Computed values

1. α-cristobalite SiO2(101) with a single-silanol density of 4.9 nm⁻², band of the bend of OH bonded to Si (the lower in wavenumber of 2 such; one mode per cell) at the reacting site after the step O-SiMe3* + SiH(NMe2)3 → O-SiH(NMe2)2* + SiMe3(NMe2) (earlier: SiMe3(NMe2) binds at O-H and loses NMe2 as HNMe2), computational cell 1.6 nm² in area: rev-vdW-DF2 (remark: not checked against measurements; the product may have lower forms) out-of-plane IR intensity per cell 15 km/mol